An O atom (neighbours Ga at 1.87 Å (which has 5 O), In at 2.09 Å (6 O), In at 2.19 Å (5 O)) in a-InGaZnO (In:Ga:Zn = 10:1:1) (defect-free, melt-quenched sample 3) was studied in LAK ΔSCF on r2SCAN geometries (remark: not checked against measurements; a learned potential made the glass), where its core-level O 1s binding-energy shift (relative to its element's mean in the defect-free film) equals 0.06 eV. Within ωB97M-V/C-PCM//B3LYP-D4, the splitting of the SiH(OH)-Si bond by HF at a (100)-type edge atom of a water-solvated ten-atom silicon cage with dangling bonds saturated by hydrogen (1 M etchant, 3 more waters treated explicitly, associative channel) (remark: this method missed its lab check; in ωB97M-V/SMD it lies below a neighboring minimum, so is no barrier from that side) is found to have a Gibbs energy of the first transition state relative to the separated reactants (Si-F forms and 2 H transfers, 25 °C) of 66.4 kJ/mol. Within harmonic transition-state theory on optB88-vdW//rev-vdW-DF2, the H-elimination step cyclo[C(CHCH<sub>2</sub>)CHCHCHCHCH]* → cyclo[C(CHCH)CHCHCHCHCH]* + H* on an Mo(111) slab (remark: the same calculation in rev-vdW-DF2 missed its lab check on barriers) is found to have a log10 of the forward rate constant in s⁻¹ (200 °C) of 5.0, a log10 of the forward rate constant in s⁻¹ (300 °C) of 6.3, a log10 of the forward rate constant in s⁻¹ (400 °C) of 7.3, a log10 of the backward rate constant in s⁻¹ (300 °C, per site at unit coverages) of 5.7 and a log10 of the reaction probability per collision from the gas (300 °C) of 0.0. a 3-atom W cluster on bare β-Si3N4(0001) (lowest heaped or upright form) was studied in r2SCAN+rVV10 (remark: the surface is metastable, as it has a lower form), where its shortest W-W distance within the cluster equals 2.31 Å, its shortest distance to a surface N atom equals 1.94 Å, its net Bader charge on the cluster equals 1.93 e, its net Hirshfeld spin moment on the cluster equals 0.0 μB and its adhesion energy against the free cluster frozen in this shape (positive if bound) equals 12.19 eV. La<sub>4</sub>CoCd (No. 216) (r2SCAN-optimized geometry) was studied in r2SCAN + Boltzmann transport with a constant relaxation time (remark: this method missed its lab check on Hall coefficients for a constant mean free path), where its ordinary weak-field Hall coefficient at 295 K (negative if electron-like) equals -19.3 ×10⁻¹⁰ m³/C. the reactant complex of the gas-phase reaction HfCp2Cl2 + Si(OH)(CH3)(OSiH3)2 → Hf(OSi(CH3)(OSiH3)2)Cp2Cl + HCl (singlet; second reactant: a molecular model of a silanol beside a methyl; surface modeled: a low-k organosilicate) was studied in r2SCAN-D4//ωB97X-D3(BJ) (remark: not checked against measurements), where its enthalpy at 298 K relative to the separated reactants equals -39.0 kJ/mol. Within r2SCAN+rVV10, orthorhombic Pca2₁ ZrO<sub>2</sub> (-2% biaxially strained (001) film, homogeneous polarization reversal, O ions traversing the metal planes, Pbcm path) is found to have a mean travel of the anions relative to the cations of 0.677 Å and an effective charge of an anion over its travel of -1.96 e. Within r2SCAN + Boltzmann transport with a constant mean free path, LaNiZn (P-62m) (r2SCAN structure) (remark: this method missed its lab check; the bands' parts of the mean Hall coefficient nearly cancel, so unequal scattering could change even its sign) is found to have an apparent carrier density from the size of the mean Hall coefficient at 295 K of 19.8 ×10²² cm⁻³ and a Hall mobility at 295 K per nm of mean free path of 0.211 cm²/(V s). Within PBE0-D3(BJ)//ωB97X-D3(BJ), gaseous RuS2 (name: ruthenium disulfide) (remark: not checked against measurements; a ground state's spin is unsure) is found to have an adiabatic ionization energy (the cation is rearranged) of 7.69 eV, a vertical electron affinity of 2.46 eV, an adiabatic electron affinity of 2.66 eV and an anion vertical detachment energy of 2.76 eV. Within PBE0-D3(BJ)/SMD//B3LYP-D4, the H<sub>3</sub>O⁺-promoted hydrolysis of the Si–N bond of the Si3N4 model cluster Si(NH<sub>2</sub>)(OH)<sub>2</sub>-NH<sub>2</sub> in water (1 M etchant, 3 more waters treated explicitly, associative channel) (remark: this method missed its lab check; ωB97M-V's Si-N barriers are far below those from measured etch rates) is found to have a Gibbs energy barrier at 25 °C (largest rise from the reactants or any minimum reached first) of 32.9 kJ/mol and a log10 of the Eyring rate per bond in s⁻¹ (25 °C, 1 mol/L of etchant) of 7.0. A surface Ni atom (bonded to 6 Al and 4 Ni, and to Cl of the adsorbate; 0.2 Å below the adsorbate-free surface's top heavy atom; one of 2 alike) beside reacted GeCl4 (split into Cl3Ge (on Al and Ni) and Cl (on Al and Ni)) on pristine NiAl (110) facet (at a coverage of 1.08/nm²) was studied in RPBE ΔSCF on r2SCAN+rVV10 geometries (remark: its lab check passed, but had no case like this; other products may be lower), where its core-level Ni 2p3/2 binding energy (from the Fermi level, calibrated to one measured line) equals 852.45 eV and its core-level Ni 2p3/2 binding-energy shift (relative to the substrate's own line) equals -0.42 eV. Within scalar-relativistic PBE0, an isolated neutral Zn–Te atom pair (lowest electronic state found, classical scattering, repulsive part of the potential, vs. center-of-mass energy) (remark: not checked against measurements) is found to have a momentum-transfer cross section (at 100 eV) of 4.41 Å², a momentum-transfer cross section (at 300 eV) of 2.85 Å², a momentum-transfer cross section (at 1000 eV) of 1.60 Å² and a momentum-transfer cross section (at 3000 eV) of 0.840 Å². Within CCSD(T)//ωB97X-D3(BJ), the gas-phase dissociation BMe2(OiPr) → BMe(OiPr) + CH3 (remark: not checked against measurements) is found to have a bond dissociation energy at 0 K of 4.33 eV. SrIn4 (I4/mmm) (r2SCAN structure) was studied in PBEsol + Boltzmann transport with a constant mean free path (remark: not checked against measurements), where its transverse orbital magnetoresistance Δρ/ρ (averaged over three axes, with field times mean free path at 100 T nm) equals 6.2 %, its transverse orbital magnetoresistance Δρ/ρ (averaged over three axes, with field times mean free path at 1000 T nm) equals 100 %, its longitudinal orbital magnetoresistance Δρ/ρ (averaged over three axes, with field times mean free path at 100 T nm) equals 3.1 % and its longitudinal orbital magnetoresistance Δρ/ρ (averaged over three axes, with field times mean free path at 1000 T nm) equals 34 %. interstitial hydrogen near the SiO<sub>2</sub>/Si(110) heterointerface (d = 3.4 Å into Si from interface 2, 2-fold Si coordination for q = +1, 1-fold for q = -1) was studied in DFT-HSE06 (remark: one site in one model; this method missed its lab check), where its isotropic Si-29 hyperfine coupling of the atom with the most spin (charge state 0) equals -119.9 MHz. epitaxial V strained to the in-plane lattice of Co(0001) was studied in RPBE (remark: the same calculation in r2SCAN+rVV10 missed its lab check on wetting), where its energy per atom to add monolayer 1 from the unstrained bulk metal (negative if it wets) equals 0.45 eV, its energy per atom to add monolayer 2 from the unstrained bulk metal equals 0.16 eV, its energy per atom to add monolayer 3 from the unstrained bulk metal equals 0.24 eV, its change in surface energy from the first monolayer, against the bulk metal equals 1.32 J/m² and its binding energy per atom of the first monolayer against free atoms (positive if bound) equals 4.38 eV. c-[CCCH<sub>2</sub>CH<sub>2</sub>CHCHCH<sub>2</sub>CH]* + O* → c-[CCCH<sub>2</sub>CHCHCHCH<sub>2</sub>CH]* + OH* on Rh(211) was studied in harmonic transition-state theory on rev-vdW-DF2 (remark: this method missed its lab check on barriers), where its log10 of the forward rate constant in s⁻¹ (200 °C, per site at unit coverages) equals -1.3, its log10 of the forward rate constant in s⁻¹ (300 °C, per site at unit coverages) equals 1.2, its log10 of the forward rate constant in s⁻¹ (400 °C, per site at unit coverages) equals 3.0 and its log10 of the backward rate constant in s⁻¹ (300 °C, per site at unit coverages) equals -1.0. vacancy-compensated Al-doped Pca2₁ Hf<sub>0.5</sub>Zr<sub>0.5</sub>O<sub>2</sub>, Al on 18.8% of cation sites and vacancies on 4.69% of O sites (fully relaxed, single Hf<sub>13</sub>Zr<sub>13</sub>Al<sub>6</sub>O<sub>61</sub> SQS) was studied in r2SCAN+rVV10 (remark: not checked against measurements), where its Hill bulk modulus equals 180 GPa and its Hill shear modulus equals 90 GPa. An O atom (neighbours Ga at 1.83 Å (which has 3 O), Zn at 1.96 Å (4 O), In at 2.02 Å (5 O); 3.1 Å from the defect) at an O vacancy (charge +1; the missing O was bonded to 1 In, 1 Ga and 1 Zn; nearest metals Ga at 1.9 Å, Zn at 2.3 Å, In at 2.5 Å, Zn at 3.2 Å and In at 3.4 Å) in amorphous InGaZnO4 was studied in LAK on r2SCAN geometries (remark: not checked against measurements; a learned potential made the glass; it may ionize in a larger cell; this form is never the stable one in HSE06), where its isotropic ¹⁷O hyperfine coupling equals -58.0 MHz, its principal ¹⁷O hyperfine value (smallest in size) equals -52.5 MHz, its principal ¹⁷O hyperfine value (middle in size) equals -52.6 MHz and its principal ¹⁷O hyperfine value (largest in size) equals -68.9 MHz. Within LC-ωPBE-D3(BJ)/SMD//B3LYP-D4, the wet-etch step in which HF in water breaks the W-O bond of the WO<sub>3</sub> cluster model WO<sub>2</sub>(OH)-OWO<sub>2</sub>OH (3 additional explicit H₂O, etchant at 1 mol L⁻¹, path starting with binding of the new group at the metal center) (remark: this method missed its lab check; the change with temperature is unreliable; the metal has fewer neighbors than in many solids, so may react far more easily than its film; the metal may hold too few waters; ωB97M-V's barriers on metals are below measured ones; forms with a further bridge, which can be much lower, were left out) is found to have a log10 of the Eyring rate per bond in s⁻¹ (80 °C, 1 mol/L of etchant) of 6.0. Within optB86b-vdW on r2SCAN geometries, vacancy-assisted rhodium migration in Al<sub>3</sub>Sc (No. 221) (on the Al sublattice, in a pair with one Al vacancy) (remark: the same calculation in r2SCAN missed its lab check) is found to have an activation energy of diffusion at a fixed vacancy concentration of 1.71 eV. Within r2SCAN+rVV10, Sb adatom on free-standing 1H-WS<sub>2</sub> monolayer with a WS_6 vacancy, one W removed with all six nearest S (where the atom settles on the sheet) (remark: this method missed its lab check) is found to have a distance from the sheet's mid-plane of 0.00 Å. the gas-phase reaction Zn(OSiMe3)2 → Zn(OSiMe3) + OSiMe3 was studied in PBE0-D3(BJ), where its Zn-O distance to the leaving ligand in the reactant equals 1.741 Å, its total Wiberg-Mayer bond order to the leaving ligand equals 0.46, its relaxed force constant of the bond that breaks equals 389 N/m, its Bader charge on the leaving ligand in the reactant equals -0.63 e and its electronic dissociation energy to unrelaxed fragments equals 429 kJ/mol. Within LC-ωPBE-D3(BJ)/SMD//B3LYP-D4, hydrolysis of the In–N bond in the InN cluster model InCl<sub>2</sub>(H<sub>2</sub>O)-NH<sub>2</sub> by H2O in aqueous solution (hydrolysis in pure water, 3 additional explicit water molecules) (remark: this method missed its lab check; includes the metal's uptake of water; the metal may hold too few waters) is found to have a Gibbs energy of the reactant complex relative to the separated reactants (25 °C) of -4.4 kJ/mol, a Gibbs energy of the transition state relative to the separated reactants (In-N breaks, 25 °C) of 51.3 kJ/mol and a Gibbs energy of the product complex relative to the separated reactants (25 °C) of 15.4 kJ/mol.